DFT results

## Hf₅ZrSe₈ (space group P1)
HSE results
D(E) averaged from about 0.4 eV below to about 0.4 eV above EF: 0.340 states/eV per atom

## LaCoGe (space group P4/nmm), collinear AFM, moments changing sign from one (001) plane to the next
vdW-DF-cx results
D(E) averaged from about 0.4 eV below to about 0.4 eV above EF: 0.784 states/eV per atom
largest single-site spin moment (m_max): 0.434 Bohr magnetons

## Ca₂BiNbO₆ (space group C2/m)
r²SCAN results
formation energy: -2.70 eV/atom

## Ge₃Sn₂SeTe₄ (space group Imm2), ε_biax = +1% in the (001) plane
HSE results
maximum first-shell Te–neighbour separation r_max: 3.410 Å
strain perpendicular to the (001) plane: -0.731 %

## LaNi₉Si₂ (space group I4₁/amd)
GGA-PBE results
volume per atom: 12.6 A^3/atom

## CsRb₃Mn₂Sb₄ (space group Amm2)
DFT-LDA results
calculated VBM–CBM gap: 0.00 eV

## Cr₂Rh₃ (space group I4/mmm)
GGA-PBEsol results
net magnetization: 0.83 μB/atom

## RaSrCaFeS₆ (space group F4̄3m), collinear AFM, moments changing sign from one (111) plane to the next
GGA-PBEsol results
volume per atom: 22.7 A^3/atom